Simulation summary

## L12 NbRh3
LAK results
remark: not checked against measurements
ballistic conductance per unit area across the (001) plane: 0.805 ×10¹⁵ S/m²
ballistic conductance per unit area across the (110) plane: 0.772 ×10¹⁵ S/m²
ballistic conductance per unit area across the (111) plane: 0.781 ×10¹⁵ S/m²
⟨G/A⟩ in the ballistic limit, averaged over all plane normals: 0.786 ×10¹⁵ S/m²

## pristine (111) facet of Ag, ordered monolayer of the thiol C10H5F17S (R-SH → RS* + ½ H2, R = 1H,1H,2H,2H-perfluorodecyl), coverage 2.78 molecules nm⁻², 1 per surface cell
r2SCAN+rVV10 on rev-vdW-DF2 geometries results
remark: not checked against measurements; without the metal adatoms that real thiolates bind
energy change per molecule on reaction of the gas with the uncoated surface (negative if energy is released): -1.74 eV

## gaseous SnCl2(NH2)2
PBE0-D3(BJ) results
Sn-Cl bond length (central atom to ligand): 2.324 Å
Sn-N bond length (central atom to ligand): 1.999 Å
IAO partial charge of the central Sn atom: 1.44 e
net Bader charge on the Sn center: 2.12 e

## GaAl7N8 (Cm), Fe interstitial defect, alloy with ordered site occupancies
DD-RSH-CAM results
distance between Fe and its nearest neighbor N in the +3 charge state: 1.93 Å
distance between Fe and its nearest neighbor N in the +2 charge state: 2.04 Å
distance between Fe and its nearest neighbor N in the +1 charge state: 2.08 Å
distance between Fe and its nearest neighbor N in the 0 charge state: 2.06 Å
distance between Fe and its nearest neighbor N in the -2 charge state: 1.96 Å

## HfO2(-111) (monoclinic, hydroxylated, terminal OH 2.3/nm², bridging OH 2.3/nm²), band of the antisymmetric W-F stretch of F bonded to W (one mode per cell) at the reacting site after the step O-H* + WF6 → O-WF5* + HF, 1.3 nm² per periodic cell
PBEsol results
remark: the product may have lower forms
mean bond length ⟨r⟩ of the stretching bonds: 1.855 Å

## surface reaction CH3CN(ads) + O(ads) → CH2CN(ads) + OH(ads) on Cu(111)
harmonic transition-state theory on r2SCAN+rVV10//rev-vdW-DF2 results
remark: the same calculation in rev-vdW-DF2 missed its lab check on barriers; a lower minimum lies just before the saddle
log10 of the forward rate constant in s⁻¹ at 200 °C, per site at unit coverages: 10.6
log10 of the forward rate constant in s⁻¹ at 300 °C, per site at unit coverages: 10.7
log10 of the forward rate constant in s⁻¹ at 400 °C, per site at unit coverages: 10.9

## alpha-aluminum(III) oxide, Zn atom occupying an Al lattice site, charge 0, spin 1/2, about C1 symmetry, nucleus: O with 3 Al at 1.83 to 1.94 Å and 1 Zn at 2.12 Å, 2.6 Å from the atom with the most spin
HSE06 results
¹⁷O isotropic hyperfine coupling constant: -0.66 MHz
anisotropic ¹⁷O hyperfine coupling constant b (A∥ = a + 2b): -6.78 MHz
electric quadrupole interaction constant eQV_zz/h of O-17: 1.77 MHz
nuclear quadrupole coupling asymmetry η: 0.80
net spin within the atom's Voronoi cell: 0.037 electrons
local p-channel spin population (PAW-sphere projection): 0.033 electrons

## Si0.5Ge0.5(100)-(2×1), with one H on each dimer atom, etch step (*Si)2Ge(OH)2 + H2O(g) + H2O(g) → (*Si)Ge(OH)3 + *SiH + H2O(g) (H2O breaking the Ge-Si back bond, with a second H2O as the proton's relay; once the site has reacted with 1 H2O), at the Ge that starts bonded to O at 1.79, O at 1.81, Si at 2.40 and Si at 2.41 Å, whose 2.40 Å bond breaks, 1.22 nm² cell
RPBE//r2SCAN+rVV10 results
remark: not checked against measurements; one random arrangement of the alloy
E(slab with both reactants co-adsorbed) − E(slab) − ΣE(isolated molecules): -0.44 eV
net energy change from isolated reactants to isolated products: 0.55 eV
reaction energy from separated reactants to separated products at the most favorable site found: 0.39 eV
ΔE_rxn from isolated reactants to adsorbed products (before desorption): 0.40 eV
desorption energy E_des of the volatile product: 0.15 eV

## gas-phase IrI(CO)2⁺ production via e⁻ + IrI(CO)3 → IrI(CO)2⁺ + CO + 2e⁻
PBE0-D3(BJ)//ωB97X-D3(BJ) results
remark: not checked against measurements
minimum energy thermochemically required for the reaction at 0 K: 10.63 eV

## amorphous SiO2 with 4.1 OH groups per square nanometer, reaction O-H* + (O)2SiHCl* → (O)3SiH* + HCl (later ligand exchange; following O-H* + SiHCl3 → O-SiHCl2* + HCl and then O-H* + O-SiHCl2* → (O)2SiHCl* + HCl; the grafted Si is bonded to two O of the surface), in-plane supercell area 1.45 nm²
RPBE//r2SCAN+rVV10 results
remark: not checked against measurements; one patch of a glass that a learned potential made
reaction energy to separated products at the most favorable site found: 1.00 eV

## amorphous-phase InGaZnO4, O atom (neighbours Ga at 1.93 Å (which has 5 O), In at 2.16 Å (6 O), In at 2.20 Å (6 O)), pristine structure from quench run 4, 1 eV line broadening, absolute energy scale set by the measured peak of ZnO
LAK with a full core hole on r2SCAN geometries results
remark: such values missed their lab check; a learned potential made the glass
photon energy at which the O K-edge absorption cross section first reaches 0.25 Mb: 531.53 eV
center of gravity of the O K-edge absorption from 528 to 548 eV: 538.42 eV
E_peak (O K-edge XAS, peak 1 of 3): 533.0 eV
hν at the 2nd of 3 O K-edge absorption maxima: 537.0 eV
O K-edge photoabsorption peak location (no. 3 of 3): 539.5 eV

## F-modified H-Si(111) (originally one H on each top Si, 2.6 F/nm² in place of H), recoil ejection of SiF from the surface, whole SiF group kicked along the outward surface normal, 3 Si–Si bonds to the surface, group's Si atom 1.62 Å below the topmost atom, 1.15 nm² cell, 0 K
RPBE on r2SCAN geometries results
remark: the same calculation in r2SCAN missed its lab check on differences between elements' cohesive energies
energy to remove a neutral SiF fragment to infinity without any relaxation: 5.37 eV

## unsupported 5-cation-layer ZrO2 (101) slab cleaved from the tetragonal P42/nmc phase, reference cell for hkl: 3.6 × 3.6 × 5.2 Å, adsorbate loading per face: 1 NH3 per 45 Å²
r2SCAN on r2SCAN+rVV10 geometries results
remark: not checked against measurements; sensitive to the arrangement of H
unsigned vacuum potential jump ΔV_vac between opposite faces: 0.01 eV

## BPSG oxide with atomic ratios B/Si = 3/14 and P/Si = 2/14 (simulation cell Si28B6P4O75), reaction B-O + HCl → B-Cl + H-O of one molecule with one B-O bond, at one 1.37 Å bond picked for a low transition state, with the attacked B bonded to 3 O, and the leaving O to 1 B and 1 Si at an angle of 118° to the bond, with the molecule beside it, before it reacts
r2SCAN+rVV10 results
remark: the glass is a bond-switching model
d(B–O) between the attacked and leaving atoms: 1.37 Å
distance between the attacked B and the Cl of the molecule: 4.67 Å
distance between the Cl of the molecule and the transferred H: 1.33 Å
distance d(O–H) between the leaving and transferred atoms: 4.08 Å

## Ag2Te2O7 (Imma), relaxed using the r2SCAN functional, a the shortest axis and b the longest
PBEsol results
remark: it has a gap, or nearly one, in some functional, so may be no metal
ballistic conductance per unit area across the (111) plane: 0.0560 ×10¹⁵ S/m²

## diamond-cubic Ge (Fd-3m), vacancy of Ge next to a vacancy of Ge, at the measured lattice, charge -3, spin 1/2, about C1 symmetry, nucleus: Ge with 3 Ge at 2.49 to 2.53 Å, 4.28 Å from the atom with the most spin
r2SCAN on HSE06 geometries results
remark: probably depends on the cell's size; sensitive to the k-mesh
net spin within the atom's Voronoi cell: 0.019 electrons

## amorphous Si3N4 with surface densities of 4.3 NH2 and 4.3 NH per nm², ethanol adsorbed, in-plane cell area 1.16 nm²
transition-state theory on ωB97M-V//r2SCAN+rVV10 results
remark: not checked against measurements; one patch of a glass that a learned potential made; the slab has a lower form
Arrhenius activation energy for molecular desorption (250 °C): 0.74 eV
log10 of the molecular desorption rate constant in s⁻¹ at 150 °C: 7.8
log10 of the molecular desorption rate constant in s⁻¹ at 250 °C: 9.5
log10 of the molecular desorption rate constant in s⁻¹ at 350 °C: 10.6
log10 of the molecular desorption rate constant in s⁻¹ at 450 °C: 11.4

## the gas-phase dissociative electron attachment e⁻ + GaCpMe → GaCp + CH3⁻
PBE0-D3(BJ)//ωB97X-D3(BJ) results
remark: not checked against measurements
minimum energy thermochemically required for the reaction at 0 K: 0.39 eV

## gas-phase reaction AlMe2(NMe2) → AlHMe2 + MeN=CH2
PBE0-D3(BJ) results
remark: not checked against measurements; the saddle lies below the separated products
single-step enthalpy barrier at 298 K: 158.0 kJ/mol
one-step entropy change on activation at 298 K and 1 bar: -3 J/(mol K)

## EtCp adsorbed on Rh(211)
RPBE//rev-vdW-DF2 results
remark: the same calculation in rev-vdW-DF2 missed its lab check
formation energy ΔEf with respect to gaseous CH4 and H2: 6.85 eV

## gas-phase reaction SiMe3Cl + HF → SiMe3F + HCl
transition-state theory on ωB97M(2)//PBE0-D3(BJ) results
remark: not checked against measurements; the barrier from the reactants' complex may be much higher
log10 k_eff (s⁻¹) per molecule at 100 Pa co-reactant pressure and 200 °C: -9.8
log10 k_eff (s⁻¹) per molecule at 100 Pa co-reactant pressure and 300 °C: -7.6
log10 k_eff (s⁻¹) per molecule at 100 Pa co-reactant pressure and 400 °C: -6.0

## gas-phase dissociative electron attachment e⁻ + GeCl2(NEt2) → GeCl2 + NEt2⁻
r2SCAN-D4//ωB97X-D3(BJ) results
remark: not checked against measurements
minimum energy thermochemically required for the reaction at 0 K: 0.62 eV

## the reaction HCOOH* → HCOO* + H* on Ru(10-15)
optB88-vdW//rev-vdW-DF2 results
remark: not checked against measurements
surface reaction energy ΔE, each adsorbate in its own cell: -1.31 eV

## bond-cleaving attack of water, assisted by ethylenediamine (en), on the Si–N bond of the Si3N4 cluster model SiF3-NHSiH3 in the aqueous phase, associative attack at 1 molar etchant, with 3 more water molecules included explicitly
r2SCAN-D4/SMD//B3LYP-D4 results
remark: this method missed its lab check; the change with temperature is unreliable; another path, with a much lower barrier, may be taken instead; ωB97M-V's Si-N barriers are far below those from measured etch rates
log10 of the Eyring rate constant per bond (s⁻¹) at 80 °C and 1 M etchant: 6.6